First-principles data

Calculations on BaHSI [P63mc] with r2SCAN yield a formation energy of -1.6 eV per atom.
With BEEF-vdW, we obtain for Ta2Ir5Mn [Amm2] (remark: doubtful: it includes the strain energy of another functional's geometry) a formation energy of -0.6 eV per atom.
Calculations on SrO4 [P2/m, #10] with PBEsol (remark: doubtful: a missing or small moment may come from starting with too little spin, or none) yield a formation energy of -1.1 eV per atom.
With vdW-DF2, we obtain for Ru2CoNiAl4 [I-4m2, #119] a formation energy of -0.7 eV per atom.
Calculations on Ag2Zn2AlGaTe6 [P1] with PET-OMAD-S+D3(BJ) (machine-learned potential) yield a formation energy of -0.2 eV per atom.
Calculations on Cu3SO4F [P-43m] with SevenNet-l3i5 (machine-learned potential) yield a formation energy of -0.8 eV per atom.
With PET-OMat-S (machine-learned potential), we obtain for Gd2Ni8SiGe [Immm, #71] a formation energy of -0.5 eV per atom.
With rev-vdW-DF2, we obtain for HfZr2Se3Te3 [P3m1, #156] a formation energy of -1.1 eV per atom.
With PBEsol, we obtain for MnAu5 [Cmmm, #65] a formation energy of 0.0 eV per atom.
With r2SCAN, we obtain for LaCuPO [R-3m, #166] a formation energy of -1.9 eV per atom.
With r2SCAN, we obtain for SrAg3 [R-3m] a formation energy of -0.2 eV per atom.
With PBEsol, we obtain for InAl3BP5 [R3m, #160] a formation energy of -0.3 eV per atom.
Calculations on Ca3HfMoO7 [I4mm, #107] with PBEsol yield a formation energy of -2.9 eV per atom.
With r2SCAN, we obtain for SrPdSn2 [Cmcm, #63] a formation energy of -0.7 eV per atom.
With RPA@r²SCAN, we obtain for InAl2C [R-3m, #166] a formation energy of -0.1 eV per atom.
Calculations on FrRbK2Cl4 [P2/m, #10] with HSE06 yield a formation energy of -2.0 eV per atom.